Calculated properties

1. solid W(C11H19N2)2(NtBu)Cl2 (C11H19N2 has SMILES CC(C)(C)c1cc(C(C)(C)C)[n-]n1), molecular crystal, space group P21/c, 4 formula units per primitive cell, hypothetical packing copied from the Mo analogue, an ordered model of a disordered crystal: rev-vdW-DF2 ⟨W–Cl⟩ 2.420 Å, ⟨W–N⟩ 2.031 Å, closest intermolecular C···H contact 2.71 Å, shortest intermolecular hydrogen–hydrogen contact distance 2.15 Å, closest intermolecular Cl···H contact 2.90 Å